DFT results

[Boltzmann equation in the hybrid HSE06] Ca2MnTiO6 (P21/c), temperature: 300: average phonon linewidth-to-frequency ratio at 300 K from the Boltzmann transport equation with HSE06 = 2.62 %, wave-like tunneling fraction of κL at 300 K from the Boltzmann transport equation with HSE06 = 18.73 %
[Boltzmann equation in the hybrid HSE06] Y2CTe (P6_3/mmc), temperature: 300: average phonon linewidth-to-frequency ratio at 300 K from the Boltzmann transport equation with HSE06 = 2.44 %, wave-like tunneling fraction of κL at 300 K from the Boltzmann transport equation with HSE06 = 3.50 %
[Boltzmann equation in the hybrid HSE06] lithium tin selenide Li2SnSe3 (C2/m), temperature: 300: average phonon linewidth-to-frequency ratio at 300 K from the Boltzmann transport equation with HSE06 = 19.72 %
[Boltzmann equation in the hybrid HSE06] copper zinc vanadium oxide Cu3ZnV4O14 (P1), temperature: 300: average phonon linewidth-to-frequency ratio at 300 K from the Boltzmann transport equation with HSE06 = 3.97 %, wave-like tunneling fraction of κL at 300 K from the Boltzmann transport equation with HSE06 = 33.29 %
[Boltzmann equation in the hybrid HSE06] stannite Cu2HgGeTe4 (I-42m), temperature: 300: average phonon linewidth-to-frequency ratio at 300 K from the Boltzmann transport equation with HSE06 = 2.50 %, wave-like tunneling fraction of κL at 300 K from the Boltzmann transport equation with HSE06 = 2.87 %
[Boltzmann equation in the hybrid HSE06] CuCr2O4 (I41/amd): average phonon linewidth-to-frequency ratio at 300 K from the Boltzmann transport equation with HSE06 = 2.20 %
[Boltzmann equation in the hybrid HSE06] lithium nickel vanadate (P4_122), temperature: 300: average phonon linewidth-to-frequency ratio at 300 K from the Boltzmann transport equation with HSE06 = 3.18 %, wave-like tunneling fraction of κL at 300 K from the Boltzmann transport equation with HSE06 = 14.64 %
[Boltzmann equation in the hybrid HSE06] lithium cyanide (Pnma): average phonon linewidth-to-frequency ratio at 300 K from the Boltzmann transport equation with HSE06 = 63.82 %
[Boltzmann equation in the hybrid HSE06] Cd4OF6 (P4_2/nmc), temperature: 300: average phonon linewidth-to-frequency ratio at 300 K from the Boltzmann transport equation with HSE06 = 8.01 %
[Boltzmann equation in the hybrid HSE06] copper manganese vanadium oxide CuMnVO4 (Cmcm): average phonon linewidth-to-frequency ratio at 300 K from the Boltzmann transport equation with HSE06 = 19.34 %
[Boltzmann equation in the hybrid HSE06] strontium nickel fluoride SrNi2F6 (P-31m), temperature: 300: average phonon linewidth-to-frequency ratio at 300 K from the Boltzmann transport equation with HSE06 = 2.31 %, wave-like tunneling fraction of κL at 300 K from the Boltzmann transport equation with HSE06 = 5.01 %
[Boltzmann equation in the hybrid HSE06] Tl2TeS3 (Pnma) (remark: relaxed again to an a axis 6% longer than its try's): average phonon linewidth-to-frequency ratio at 300 K from the Boltzmann transport equation with HSE06 = 9.52 %
[Boltzmann equation in the hybrid HSE06] titanium vanadium oxide TiVO3 (R-3), temperature: 300: average phonon linewidth-to-frequency ratio at 300 K from the Boltzmann transport equation with HSE06 = 1.63 %, wave-like tunneling fraction of κL at 300 K from the Boltzmann transport equation with HSE06 = 2.84 %
[Boltzmann equation in the hybrid HSE06] hafnium silver nitride Hf2AgN (P6_3/mmc), temperature: 300: average phonon linewidth-to-frequency ratio at 300 K from the Boltzmann transport equation with HSE06 = 0.93 %, wave-like tunneling fraction of κL at 300 K from the Boltzmann transport equation with HSE06 = 0.69 %
[Boltzmann equation in the hybrid HSE06] nickel manganese oxide Ni2Mn3O8 (C2/m), temperature: 300: average phonon linewidth-to-frequency ratio at 300 K from the Boltzmann transport equation with HSE06 = 0.90 %, wave-like tunneling fraction of κL at 300 K from the Boltzmann transport equation with HSE06 = 1.00 %
[Boltzmann equation in the hybrid HSE06] beryllium zinc lead arsenide BeZnPb2As4 (I-4), temperature: 300: average phonon linewidth-to-frequency ratio at 300 K from the Boltzmann transport equation with HSE06 = 0.59 %